Task: estimate the DFT-r2SCAN result for Ga2Si2O7 (space group P21/c).
Answer: cell volume per atom 11.0 Å³/atom

Q: What does DFT-r2SCAN give for Ti5MoN6 (space group No. 164)?
A: The crystal density is 6.07 g/cc, the E_coh is 6.47 eV/atom and the DOS at EF is 0.467 per eV per atom.

Task: estimate the the RPA on formation and cohesion (on r2SCAN's orbitals) result for Sr2Nb5O9 (space group No. 123).
Answer: cohesive energy in the random-phase approximation 6.47 eV/atom and random-phase-approximation (RPA) formation energy -2.72 eV/atom

Task: estimate the DFT-r2SCAN result for the (201) surface of TcNi (space group P4/mmm).
Answer: electron work function 4.80 eV